First-principles data

| Compound | Symmetry | Method | Result |
|---|---|---|---|
| Hf2TiN | Cmmm | HSE06 | calculated bandgap energy 0.00 eV |
| NiS3Sr | P63/mmc | PET-OMat-S (machine-learned potential) | ΔEf -0.85 eV per atom |